Crystal  Case  Functional  Remark  Harmonic frequency [cm^-1]
α-quartz SiO2(10-10) with 7.6 vicinal silanols per nm²  loss peak (mostly the O-H stretch of weakly hydrogen-bonded OH bonded to Si) in the infrared difference spectrum (after less before, reacting groups only, field normal to the surface, 20 cm-1 line width) of the step O-H* + SiMe3(NMe2) → O-SiMe3* + HNMe2, 1.3 nm² cell  r2SCAN+rVV10  such values missed their lab check in r2SCAN+rVV10; the product may have lower forms  3634